Simulation summary

[DFT-LDA] Sn2Pb2CGe3 (R3m): electronic density of states near the Fermi level (within about 0.2 eV) = 0.116 states/eV per atom
[DFT (PBE)] FeClI, two-dimensional structure: electronic density of states near the Fermi level (within about 0.2 eV) = 0.851 states/eV per atom, spin polarization around the Fermi energy = -93.20 %, largest on-site spin moment = 3.330 Bohr magnetons
[DFT (PBE)] Pb3Si5 (Pmm2), +1% equibiaxial strain in (001): electronic density of states near the Fermi level (within about 0.2 eV) = 0.231 states/eV per atom, strain-induced change in total energy = 1.002 meV/atom, average in-plane normal stress (+ tensile, − compressive) = 0.638 GPa
[DFT (PBEsol)] MoSiC2 (P63mc), +2% biaxial strain in the (10-10) plane, other dimensions held: electronic density of states near the Fermi level (within about 0.2 eV) = 0.359 states/eV per atom, strain-induced change in total energy = 14.70 meV/atom, average in-plane normal stress (+ tensile, − compressive) = 9.916 GPa
[DFT (PBEsol)] ordered W0.25Mo0.75 (Cmmm), -4.5% [010] uniaxial strain, lateral dimensions fixed: electronic density of states near the Fermi level (within about 0.2 eV) = 0.603 states/eV per atom, average v_F = 7.496 10⁵ m/s, uniaxial stress σ (positive in tension) = -23.24 GPa
[r2SCAN+rVV10] Fe2Co2PdNi3 (Pmm2), +3% equibiaxial strain in (001): electronic density of states near the Fermi level (within about 0.2 eV) = 0.575 states/eV per atom, spin polarization around the Fermi energy = -57.05 %, largest on-site spin moment = 3.212 Bohr magnetons
[DFT-LDA] Ti5Al2C3 MAX phase, -1% equibiaxial strain in (0001): electronic density of states near the Fermi level (within about 0.2 eV) = 0.347 states/eV per atom
[rSCAN] HfMo2Cr (P2/m): electronic density of states near the Fermi level (within about 0.2 eV) = 0.823 states/eV per atom, average v_F = 4.554 10⁵ m/s
[DFT (PBEsol)] RbNbF3 (Pm-3m), at 16 GPa: electronic density of states near the Fermi level (within about 0.2 eV) = 0.955 states/eV per atom
[DFT (PBE)] KCu4As2 (R-3m), +1.5% biaxial strain in the (0001) plane: electronic density of states near the Fermi level (within about 0.2 eV) = 0.306 states/eV per atom, strain-induced change in total energy = 4.232 meV/atom, average in-plane normal stress (+ tensile, − compressive) = 2.491 GPa
[DFT (PBE)] PtPdAuIn (Pmm2): electronic density of states near the Fermi level (within about 0.2 eV) = 0.288 states/eV per atom, average v_F = 8.303 10⁵ m/s
[LDA (VWN)] SnPtSe4 (P2/m) (remark: doubtful): electronic density of states near the Fermi level (within about 0.2 eV) = 0.104 states/eV per atom
[rev-vdW-DF2] SnSi2CGe2 (P3m1), P = 4 GPa: electronic density of states near the Fermi level (within about 0.2 eV) = 0.283 states/eV per atom
[vdW-DF] ScAu2 (I4/mmm): electronic density of states near the Fermi level (within about 0.2 eV) = 0.381 states/eV per atom, average v_F = 5.601 10⁵ m/s
[AM05] half-Heusler MgCuSb (F-43m), +0.75% equibiaxial strain in (001): electronic density of states near the Fermi level (within about 0.2 eV) = 0.144 states/eV per atom, strain-induced change in total energy = 0.885 meV/atom, average in-plane normal stress (+ tensile, − compressive) = 0.896 GPa
[PBE+D3(BJ)] AuCu I: electronic density of states near the Fermi level (within about 0.2 eV) = 0.320 states/eV per atom
[DFT (PBE)] Nb2Ni3Ag (R-3m): electronic density of states near the Fermi level (within about 0.2 eV) = 1.401 states/eV per atom, spin polarization around the Fermi energy = -7.64 %, largest on-site spin moment = 0.393 Bohr magnetons
[r2SCAN meta-GGA] Ni3Ag3Sn2 (Amm2): electronic density of states near the Fermi level (within about 0.2 eV) = 0.524 states/eV per atom
[r2SCAN meta-GGA] sodium disulfide (NaS) (Pm-3m): electronic density of states near the Fermi level (within about 0.2 eV) = 0.882 states/eV per atom, average v_F = 5.093 10⁵ m/s, energy relative to the P-62m phase = 417.1 meV/atom
[AM05] ordered Cu3Sn0.5Si0.5 (Pmm2), +2.4% uniaxial deformation along [010]: electronic density of states near the Fermi level (within about 0.2 eV) = 0.240 states/eV per atom, strain-induced change in total energy = 1.875 meV/atom, uniaxial stress σ (positive in tension) = 1.978 GPa
[rev-vdW-DF2] CrPCl (P-6m2), P = 4 GPa: electronic density of states near the Fermi level (within about 0.2 eV) = 0.766 states/eV per atom, spin polarization around the Fermi energy = 73.16 %, largest on-site spin moment = 3.643 Bohr magnetons
[DFT-LDA] Cd5SeTe4 (I4/mmm), at 3 GPa: electronic density of states near the Fermi level (within about 0.2 eV) = 0.417 states/eV per atom
[AM05] MnNiAgGe (F-43m): electronic density of states near the Fermi level (within about 0.2 eV) = 0.457 states/eV per atom, average v_F = 4.768 10⁵ m/s, spin polarization around the Fermi energy = 1.24 %, largest on-site spin moment = 3.606 Bohr magnetons
[DFT (PBEsol)] strontium digallide (SrGa2) (P6/mmm), +1.6% [1-100] uniaxial strain, lateral dimensions fixed: electronic density of states near the Fermi level (within about 0.2 eV) = 0.462 states/eV per atom, average v_F = 5.360 10⁵ m/s, strain-induced change in total energy = 2.169 meV/atom, uniaxial stress σ (positive in tension) = 1.811 GPa
[DFT (PBE)] rock salt holmium arsenide: electronic density of states near the Fermi level (within about 0.2 eV) = 8.566 states/eV per atom, average v_F = 0.308 10⁵ m/s, spin polarization around the Fermi energy = -97.29 %, largest on-site spin moment = 3.660 Bohr magnetons
[WC] KTiS2 (R-3m): electronic density of states near the Fermi level (within about 0.2 eV) = 0.433 states/eV per atom, average v_F = 1.954 10⁵ m/s, spin polarization around the Fermi energy = 61.51 %, largest on-site spin moment = 0.713 Bohr magnetons
[DFT (PBE)] hafnium diboride (HfB2) (P6/mmm), with the lattice vectors of NbB2: electronic density of states near the Fermi level (within about 0.2 eV) = 0.098 states/eV per atom
[BLYP] GaAlNAs (Pmm2), with the lattice vectors of GaAlNP: electronic density of states near the Fermi level (within about 0.2 eV) = 0.120 states/eV per atom
[RPBE] FeNi2 (Cmmm), +1.5% equibiaxial strain in (100): electronic density of states near the Fermi level (within about 0.2 eV) = 0.821 states/eV per atom, spin polarization around the Fermi energy = -62.39 %, largest on-site spin moment = 2.826 Bohr magnetons
[DFT (PBEsol)] Nb2CoNiSi2 (R-3m), with the lattice vectors of W2CoNiSi2: electronic density of states near the Fermi level (within about 0.2 eV) = 0.905 states/eV per atom
[WC] Co2CuAl (P4/mmm): electronic density of states near the Fermi level (within about 0.2 eV) = 1.257 states/eV per atom, spin polarization around the Fermi energy = -72.79 %, largest on-site spin moment = 0.661 Bohr magnetons
[DFT (PBEsol)] ordered W0.6Mo0.4N (P-6m2), +0.8% uniaxial deformation along [11-20]: electronic density of states near the Fermi level (within about 0.2 eV) = 0.556 states/eV per atom, strain-induced change in total energy = 1.090 meV/atom, uniaxial stress σ (positive in tension) = 4.197 GPa